{"formula": "amorphous SiO2 with 4.1 OH per nm²", "case": "reaction O-H* + Ru(EtCp)2 → O-Ru(EtCp)* + EtCpH (Ru(EtCp)2 = bis(ethylcyclopentadienyl)ruthenium) at a full inhibitor layer of butyltrihydroxysilane (bound by Si(nBu)(OH)3 + H* → SiC4H11O2* + H2O; 2.8 per nm²), 1.45 nm² cell, gas at 10 Pa", "xc": "transition-state theory on ωB97M-V//r²SCAN+rVV10", "remark": "not checked against measurements; from a constrained structure, not a true saddle; one patch of a glass that a learned potential made; the slab has a lower form; with estimated vibrations", "base-10 logarithm of the unimolecular rate constant from the adsorbed state in s⁻¹ at 250 °C": -20.3}